First-principles data

compound & symmetry & theory & magnetization M [μB/atom] \\
\hline
monoclinic zirconium(IV) molybdate & No. 15 & DFT-r2SCAN & 0.00 \\
ScZrS$_2$ & No. 166 & r²SCAN+rVV10 & 0.00 \\
Ge & P43212 & HSEsol & 0.00 \\
InZr$_3$N$_5$ & No. 186 & DFT-r2SCAN & 0.00 \\
Lu$_3$Fe$_2$Si$_3$ & No. 63 & DFT-PBEsol & 0.00 \\
La$_2$ScN$_3$ & No. 59 & DFT-r2SCAN & 0.00 \\
Mn$_3$FeNiSi$_5$ & No. 19 & DFT-r2SCAN & 0.00 \\
Mn$_2$F$_5$ & No. 65 & r²SCAN+U & 0.00 \\